r2SCAN+rVV10 gives a surface Al atom (bonded to 3 N, and to O of the adsorbate; 0.1 Å above the adsorbate-free surface's top heavy atom) beside intact adsorbed hexafluoroacetylacetone (enol) on clean AlN(101̄0) (coverage 1.08 per nm²) (remark: at best metastable, as a reacted form is lower) a smallest bonded Al–N distance of 1.86 Å, a largest bonded Al–N distance of 2.01 Å and an Al–O bond length to the adsorbate of 1.79 Å.